L12 VPd3
functional: r²SCAN
mean density of states in a window of roughly ±0.4 eV centred on E_F: 0.903 states/eV per atom
electron spin polarization in an energy window around E_F: 54.09 %
largest on-site spin moment: 1.852 μB

Ti-In compound Ti2In5 (P4/mbm)
functional: r²SCAN
mean density of states in a window of roughly ±0.4 eV centred on E_F: 0.598 states/eV per atom